Simulation summary

Within MS2, cubic CaLiZrIn (F-43m) (remark: doubtful: it includes the strain energy of another functional's geometry) is found to have a formation enthalpy of -0.04 eV/atom.